First-principles data

PS4Y (#142), F_S, site 32g at 0.09 0.11 0.0, in the growth that favours it most by r2SCAN with HSE06 band edges → formation energy with Fermi level at valence band top (charge +1) -0.34 eV, formation energy with Fermi level at valence band top (charge 0) 1.63 eV, formation energy with Fermi level at valence band top (charge -1) 3.15 eV